Simulation summary

Within DFT (r2SCAN), Hg substituting for Zn in MgCdZn2Te4 (Amm2) (1 in 8) is found to have an energy of substitution of 0.72 eV.